According to DFT-PBEsol, Sc3Pd2Zn3Ga [P-6] (remark: doubtful) has an electronic DOS in a window of about ±0.2 eV centered on the Fermi energy of 0.618 states/eV per atom.

At the MACE-MPA-0 (machine-learned potential) level, quaternary Heusler MnRhCoSn shows a polycrystalline longitudinal elastic wave velocity v_l of 5.105 km s⁻¹, a polycrystalline shear wave velocity of 2.400 km s⁻¹ and a θ_D^el of 328.2 K.